DFT results

Compound; Space group; Case; experiment; Functional; Result
epsilon-Fe₃N; -; -; a = 4.698, c = 4.379 Å (siderazot); DFT (PBE); "mean nearest-neighbour distance 1.913 Å; lattice parameter a 4.674 Å; c 4.325 Å; average Fe-site bond length (2 nearest neighbors) 1.913 Å"
VSnTe4; P2/m; +0.75% shear strain between [100] and [010]; -; rVV10; "mean nearest-neighbour distance 2.789 Å; distance from vanadium to the closest atom in its first coordination shell 2.724 Å; longest V bond length in the first coordination shell 2.763 Å"
GaSe; -; isolated sheet, keeping the GaTe lattice; -; DFT (PBE); "mean nearest-neighbour distance 2.521 Å; thickness d from the bottommost to the topmost atom 5.006 Å; average Se-site bond length (3 nearest neighbors) 2.577 Å"
monoclinic Al₄Be₅Fe₂; C2/m, #12; under biaxial strain of -3.6% in the (001) plane, other dimensions fixed; -; DFT (PBE); "mean nearest-neighbour distance 2.240 Å; distance from aluminum to the closest atom in its first coordination shell 2.402 Å; longest Al bond length in the first coordination shell 2.919 Å"
Co3Ni4Si4; P3m1; on the lattice of Co3Ni4Ge4; -; DFT (PBEsol); "mean nearest-neighbour distance 2.332 Å; average distance from the Si site to the atoms in its nearest-neighbour shell 2.486 Å"
trigonal In₂Pd₉Sn; P3̄m1, #164; keeping the Ag₉In₂Sn lattice; -; DFT (r2SCAN); "mean nearest-neighbour distance 2.945 Å; average Pd-site bond length (12 nearest neighbors) 2.971 Å"
WNi2Al; Fm-3m; on the lattice of TiNi2Al; -; DFT (PBEsol); "mean nearest-neighbour distance 2.524 Å; average W-site bond length (8 nearest neighbors) 2.524 Å"
WMo2Si6; C222; +3% biaxial strain in the (010) plane, other dimensions held; -; DFT (r2SCAN); "mean nearest-neighbour distance 2.618 Å; distance from silicon to the closest atom in its first coordination shell 2.605 Å; longest Si bond length in the first coordination shell 2.737 Å"